In3GaN4 (Cm), neutral Ga interstitial, 32-atom cell by HSE => calculated largest spacing between adjacent energy levels near the Fermi level 0.494 eV, calculated highest occupied to lowest unoccupied eigenvalue gap 0.000 eV